Calculated properties

crystal & space group & case & functional & surface energy γ [J/m^2] \\
\hline
Ba2O & P4/nmm & (100) surface, ending in half a plane of Ba2O over Ba2O & r2SCAN+rVV10 & 0.40 \\
CeCo2Si2 & I4/mmm & (101) surface, ending in Si over Co & r²SCAN & 1.98 \\
SmK₃As₂S₈(111̄) surface & C2/c, #15 & outermost layer half a layer of K, subsurface half a layer of K, half a layer of K and 3 S & r2SCAN+rVV10 & 0.27 \\
Ir₂ScY(100) surface & P4/mmm, #123 & outermost layer half a layer of Ir, subsurface YSc & r²SCAN & 2.01 \\
Lu3AlO6 & R-3 & (21-34) surface, ending in LuO over LuO2 & r²SCAN & 1.50 \\
MnGd₃I₃(001) surface & P2₁/m, #11 & outermost layer I, subsurface I and Gd & r2SCAN+rVV10 & 0.19 \\
MgZn2-type Ru₂Sc(0001) surface & - & outermost layer half a layer of Ru, subsurface Sc & r²SCAN & 2.36 \\
CsCl-type RuV(100) surface & - & outermost layer half a layer of Ru, subsurface V & r²SCAN & 2.97 \\
Ca₃SiO(210) surface & Pm3̄m, #221 & outermost layer half a layer of CaSi, subsurface Ca₂O & r²SCAN & 1.11 \\
rhombohedral ScCuO₂(011̄5) surface & - & outermost layer half a layer of ScO₂, subsurface Cu & r²SCAN & 1.29 \\
Ag₃AsO₄(100) surface & P4̄3n, #218 & outermost layer half a layer of Ag, subsurface 2 O & r²SCAN & 0.46 \\
Ca2MgPt2 & Immm & (001) surface, ending in Ca over MgPt2 & r²SCAN & 0.85 \\
YBO₂Te(100) surface & Cmc2₁, #36 & outermost layer YBO₂Te, subsurface YBO₂Te & r²SCAN & 0.42 \\
ThNaKF₆(011̄1) surface & P3̄, #147 & outermost layer F, subsurface KF₂ & r²SCAN & 0.49 \\
Ga₂Sc(001) surface & Imma, #74 & outermost layer 2 Ga, subsurface Sc & r²SCAN & 1.35 \\
Sc2TeS2 & Immm & (010) surface, ending in Sc2TeS2 over Sc2TeS2 & r2SCAN+rVV10 & 0.55 \\
TiTa3O6 & R-3 & (11-20) surface, ending in O over O (out of TaO2), TaO (out of TaO2) and TaO & r2SCAN+U & 1.29 \\
SnSr₂S₄(010) surface & Ama2, #40 & outermost layer half a layer of Sr, subsurface S & r2SCAN+rVV10 & 0.59 \\
Bi₂O₂Te(103) surface & I4/mmm, #139 & outermost layer O, subsurface Bi & r²SCAN & 0.44 \\
Y₆Se₅(131) surface & C2/m, #12 & outermost layer Y₆Se₅, subsurface Y₆Se₅ & r2SCAN+rVV10 & 0.70 \\
Cu₃BiSe₄(001) surface & I4̄2m, #121 & outermost layer half a layer of Cu, subsurface 2 Se & r²SCAN & 0.40 \\
InCo₂Np₂(100) surface & P4/mbm, #127 & outermost layer Np, subsurface Co & r²SCAN & 1.31 \\
GaAu₅Mg(100) surface & P4/mmm, #123 & outermost layer half a layer of MgAu₂, subsurface Au₃Ga & r²SCAN & 0.93 \\
Cs₂In₂Te₆O₁₆(010) surface & P1̄, #2 & outermost layer Te, subsurface O & r²SCAN & 0.34 \\